Computed values

## intermetallic LaPdSn2 (No. 63), r2SCAN-optimized geometry with lattice parameters a < c < b
LAK results
ballistic conductance per unit area across the (111) plane: 0.422 ×10¹⁵ S/m²

## alpha-quartz SiO2 (P3221), P on Si's site next to interstitial O, charge 0, spin 1/2, about C2 symmetry, nucleus: O with 1 Si at 1.61 Å and 1 P at 1.65 Å, 2.14 Å from the atom with the most spin, mean of 2 alike
DD-PBE0 on HSE06 geometries results
isotropic ¹⁷O HFCC: -24.6 MHz
axial component of the ¹⁷O hyperfine tensor, (A∥ − A_iso)/2: -18.4 MHz
¹⁷O CQ: -7.09 MHz
atomic spin population (Voronoi partitioning): 0.092 electrons

## one H2S molecule on free-standing monolayer h-BN with a six-atom hole (one ring) whose 6 rim atoms each carry one H, at the transition state for passing through
r²SCAN+rVV10 results
highest harmonic wavenumber of the guest with the sheet frozen: 2697 1/cm
harmonic wavenumber ν̃ of the 2nd highest guest mode (rigid membrane): 2645 1/cm
ω_harm of the guest (3rd highest mode, frozen sheet): 1198 1/cm
4th highest harmonic vibrational frequency of the guest with the sheet fixed: 556 1/cm
5th highest harmonic vibrational frequency of the guest with the sheet fixed: 401 1/cm
6th highest harmonic vibrational frequency of the guest with the sheet fixed: 315 1/cm

## freestanding (111)-oriented ZrO2 thin film 5 cation layers thick, cut from the ferroelectric orthorhombic Pca2_1 phase, polar c axis, +1.5% in-plane biaxial strain, 1 OH⁻ on the P+ face and 1 H⁺ on the P− face per 47 Å²
r²SCAN+rVV10 results
remark: not checked against measurements
average M–(μ_2-OH) bond length at the P− surface: 2.23 Å
mean Bader charge on OH bonded to 2 cations at the negative polar face: -0.72 e

## gaseous AsMe(NHMe), name: methyl(methylamido)arsenic
ωB97M-V//ωB97X-D3(BJ) results
remark: not checked against measurements
IP_ad: 6.54 eV

## loss of one Sn atom from Sn(OH) to give OH in the gas phase
r²SCAN-D4//ωB97X-D3(BJ) results
remark: not checked against measurements; an atom's spin-orbit lowering may be too small
dissociation energy at 0 K: 3.72 eV

## the reaction MoCp2Cl2* → Mo(cyclo[CCHCHCHCH])CpCl2* + H* on Mo(110)
optB88-vdW//rev-vdW-DF2 results
remark: this method puts whole depositions too far uphill
reaction energy with each species adsorbed separately: -3.72 eV

## 1,3-dimethylimidazol-2-ylidene adsorbed on bare β-Mo2N(001), intact molecule, surface coverage 0.69 nm^-2
r²SCAN+rVV10 results
remark: this method missed its lab check; the surface is metastable, as it has a lower form
ΔE_ads (negative means binding): -2.79 eV

## amorphous multicomponent oxide with In, Ga and Zn cations in a mole ratio of 5:1:6, In atom (bonded to 5 O at 2.03 to 2.24 Å), pristine structure from quench run 4
r²SCAN with semicore states results
remark: such values missed their lab check, which had only other elements; a learned potential made the glass
¹¹⁵In NMR quadrupolar coupling parameter C_Q: 210 MHz

## molecular H2 at an interstitial site in a-In-Zn-O (In:Zn atomic ratio 1:5), averaged over void-adjacent sites
r²SCAN + transition-state theory results
remark: a learned potential made the glass; not checked against measurements
log10 rate constant (s⁻¹) for the lowest-barrier conversion of H2 into one metal-bound H and a hydroxyl, q = 0, T = 100 °C: 6.1
log10 rate constant (s⁻¹) for the lowest-barrier conversion of H2 into one metal-bound H and a hydroxyl, q = 0, T = 250 °C: 7.8
log10 rate constant (s⁻¹) for the lowest-barrier conversion of H2 into one metal-bound H and a hydroxyl, q = 0, T = 400 °C: 8.7

## amorphous InGaZnO4 (cooled at 270 K/ps), Zn atom (bonded to 4 O at 1.92 to 2.04 Å), defect-free, quenched sample 6
HSE06 on r²SCAN geometries results
remark: such values missed their lab check; a learned potential made the glass
nuclear quadrupole coupling constant C_Q of ⁶⁷Zn: 29.7 MHz

## gaseous SiHFBr2, name: dibromofluorosilane
CCSD(T)//ωB97X-D3(BJ) results
remark: not checked against measurements
adiabatic electron affinity (EA_a): 0.63 eV
anion vertical electron detachment energy (VEDE): 2.62 eV

## amorphous HfO2 surface bearing 6.7 OH groups per nm², reaction O-H* + Hf(NMe2)4 → O-Hf(NMe2)3* + HNMe2 (Hf(NMe2)4 = tetrakis(dimethylamido)hafnium) at a full inhibitor layer of 1,2,4-triazole (bound by triazole + OH* → C2H2N3* + H2O; 4.2 per nm²), A = 1.19 nm², P = 10 Pa
transition-state theory on ωB97M-V//r²SCAN+rVV10 results
remark: not checked against measurements; one patch of a glass that a learned potential made; with estimated vibrations
lg(k/s⁻¹) for the reaction starting from the adsorbed state, 250 °C: -1.3

## V_Si near the fully strained Si0.75Ge0.25/Si(001) heterointerface, 7.5 Å deep on the Si side of interface 1, 4 Si bonds at the site
HSE06 hybrid DFT results
remark: one site in one model; this method missed its lab check
one third of the trace of the 29Si hyperfine tensor A, atom with the most spin, charge state +1: -287.5 MHz

## wurtzite ZnO with Cd on 16.7% of the cation sites, stress-free, one quasi-random Zn40Cd8O48 cell
DFT (PBEsol) results
remark: not checked against measurements; the gap is narrow, which makes responses unsure
k_t²: 7.8 %

## wurtzite ZnO (P63mc), N on O's site next to interstitial H, charge +1, spin 1/2, about Cs symmetry, nucleus: N with 1 H at 1.03 Å and 3 Zn at 1.98 to 2.30 Å, part of the defect and with the most spin
PBEsol on HSE06 geometries results
isotropic ¹⁴N hfcc: 13.9 MHz
¹⁴N anisotropic hyperfine constant b (A∥ = a + 2b): 21.5 MHz
atomic spin population (Voronoi partitioning): 0.433 electrons

## gaseous NEtMe2, name: ethyldimethylamine
ωB97M-V without VV10//ωB97X-D3(BJ) results
μ_tot: 0.55 D
mean static electronic polarisability: 9.51 Å³

## CH3CHCH on Si-terminated NiSi2(111)
rev-vdW-DF2 results
q_Bader(ads): -0.65 e
work function change upon adsorption at one adsorbate per 1.15 nm²: -0.39 eV
highest harmonic wavenumber of the adsorbate: 3026 1/cm

## a 6-atom Pd cluster on Cu(100), lowest form found, unreacted with the surface
r²SCAN+rVV10 results
remark: this method missed its lab check; a larger cell may hold a lower, longer shape; rests on an intact structure that is metastable against reacting with the surface
detachment energy of one atom to an isolated adatom: 0.54 eV

## CaPtGe (calcium platinum germanide) (No. 62), crystal structure from r2SCAN, cell edges b, a, c in order of increasing length
r²SCAN + spin-orbit coupling results
product of bulk resistivity and electron mean free path for current along a, with constant mean free path: 25.2 ×10⁻¹⁶ Ω m²
ρλ along the b axis at constant λ: 13.7 ×10⁻¹⁶ Ω m²
ρ₀λ product along c (constant mean free path approximation): 21.0 ×10⁻¹⁶ Ω m²
ρλ product (constant mean free path, from the direction-averaged conductivity): 18.7 ×10⁻¹⁶ Ω m²

## (001) silicon with HfO2 over an interlayer of SiO2, Si atom (bonded to 1 O at 1.66 Å and 3 Si at 2.33 to 2.43 Å; 5.1 Å from the defect's centre; 0.5 Å into the Si from the Si/SiO2 interface at the channel's upper face) at interstitial H (charge +1; 0.9 Å into the Si from the Si/SiO2 interface at the channel's upper face) in a stack
HSE06 hybrid DFT results
remark: one small model of the interface
IAO-derived net atomic charge q(Si) in the ground state: 0.59 e

## gaseous SiF2I2, name: difluorodiiodosilane
ωB97X-D3(BJ) results
zero-point energy: 0.227 eV
ω_min (harmonic): 84 1/cm
ω_max (harmonic): 967 1/cm

## interstitial C at the asymmetric 22° grain boundary (10 -9 -1 7)/(5 -11 6 7) in hcp Ru, site ranked 1 of 101 from the most stable by a learned potential, 0.84 solute atoms per nm²
r²SCAN + Landauer transport results
remark: this method missed its lab check on pure metals' clean boundaries; the solute changed the boundary's structure; may depend on the cell's size; may not be converged
solute contribution to the specific grain boundary resistance: -0.024 fΩ m²
areal resistance: 0.638 fΩ m²
average electron reflection coefficient, incident from the (10 -9 -1 7) grain: 49.8 %
average electron reflection coefficient, incident from the (5 -11 6 7) grain: 50.9 %
area-normalized Landauer conductance: 0.7892 ×10¹⁵ S/m²

## Σ43 (335)[1-10] symmetric tilt grain boundary in rock-salt TiC
LAK + Landauer transport results
remark: the same calculation in r2SCAN missed its lab check on pure metals' clean boundaries
areal resistance: 21.1 fΩ m²
⟨R⟩, average electron reflection probability: 87.6 %
area-normalized Landauer conductance: 0.04146 ×10¹⁵ S/m²

## MgO (magnesium oxide) (No. 225), oxygen-site arsenic (As_{O}), 1E20 defects/cc, defect charge -1, free-carrier scattering off
PBEsol (partly with r²SCAN force constants) + T-matrix and Boltzmann transport results
remark: the same calculation in r2SCAN missed its lab check on dopants that give free carriers; the defect's scattering is probably a little low
κL (300 K, defect IFC perturbation only): 36.0 W/(m K)

## cleavage of the Si–C bond in Si(OH)3-CH2SiH3 (model cluster for SiC or SiCO) by aqueous F⁻, 1 further explicit water, etchant at 1 mol/L, associative path
DLPNO-CCSD(T)/CBS//B3LYP-D4 plus ωB97M-V/SMD solvation results
remark: this method missed its lab check; B3LYP-D4 and ωB97M-V disagree, so the saddle may be misplaced; with so few waters the separated reactants lie too high, so the etchant seems too reactive
activation free energy at 25 °C (largest rise from the reactants or any earlier minimum): 99.3 kJ/mol
decadic logarithm of the Eyring–Polanyi rate per bond in s⁻¹ at 25 °C with etchant at 1 mol dm⁻³: -4.6

## hfac adsorbed on Al-terminated θ-CuAl2(001), hfac: hexafluoroacetylacetonate
rev-vdW-DF2 results
remark: this method missed its lab check; the surface itself rearranges
E_f (vs. H2O(g), CH4(g), HF(g), H2(g)): 6.24 eV

## a-Ga-Zn-O (cation ratio Ga:Zn = 1:1), O atom (bonded to 1 Ga and 2 Zn; 3.06 Å from the defect) at an O vacancy holding two H (charge +2; as one H on metal and a hydroxyl; the missing O was bonded to 2 Ga and 2 Zn; nearest metals Ga at 1.8 Å, Zn at 2.6 Å, Zn at 2.9 Å, Ga at 3.0 Å and Zn at 3.1 Å)
r2SCAN meta-GGA results
remark: such values missed their lab check; a learned potential made the glass
nuclear quadrupole coupling constant C_Q of ¹⁷O: 4.24 MHz
EFG tensor asymmetry: 0.30

## beta-Si3N4 (No. 176), silicon-site manganese (Mn_{Si}), charge -1, spin 2, about Cs symmetry, nucleus: N with 2 Si at 1.69 to 1.70 Å and 1 Mn at 1.85 Å, 1.85 Å from the atom with the most spin
DD-PBE0 on HSE06 geometries results
isotropic ¹⁴N hfcc: -4.50 MHz
¹⁴N anisotropic hyperfine constant b (A∥ = a + 2b): -1.06 MHz
¹⁴N quadrupole coupling constant e²qQ/h: -2.34 MHz
atomic spin population (Voronoi partitioning): -0.015 electrons

## the aqueous cleavage of the Si-Si bond of SiH2(OH)-SiH2CH3 (a cluster model of carbon-doped silicon) by F⁻, 3 further explicit waters, etchant at 1 mol/L, associative path
DLPNO-CCSD(T)/CBS//B3LYP-D4 plus ωB97M-V/SMD solvation results
remark: this method missed its lab check
activation free energy at 25 °C (largest rise from the reactants or any earlier minimum): 89.7 kJ/mol
decadic logarithm of the Eyring–Polanyi rate per bond in s⁻¹ at 25 °C with etchant at 1 mol dm⁻³: -2.9

## N on O's site in amorphous In-Zn oxide (In:Zn = 1:1), mean over sites
DD-PBE0 results
remark: a learned potential made the glass; not checked against measurements, and a related check on crystals missed; a single hole may be bound too weakly
effective correlation energy U_eff: -0.01 eV

## amorphous multicomponent oxide with In, Ga and Zn cations in a mole ratio of 2:1:1, In atom (bonded to 4 O; to 5 O without the defect; 2.68 Å from the defect) at an O vacancy (charge 0; the missing O was bonded to 4 In; nearest metals In at 1.7 Å, In at 1.9 Å, In at 2.4 Å, In at 2.7 Å and In at 3.6 Å)
LAK on r²SCAN geometries results
remark: such values missed their lab check, which had only other elements; a learned potential made the glass
¹¹⁵In NMR quadrupolar coupling parameter C_Q: -241 MHz